crystal & system & method & remark & adsorption energy relative to that on the clean surface (positive = destabilized) [eV] \\
\hline
COOH on the (110) surface of molybdenum precovered with 1.7 (CH3)3CN species per nm² & surface cell area 1.75 nm² & rev-vdW-DF2 & this method missed its lab check on clean surfaces; the clean surface's cell may differ in width & -0.10 \\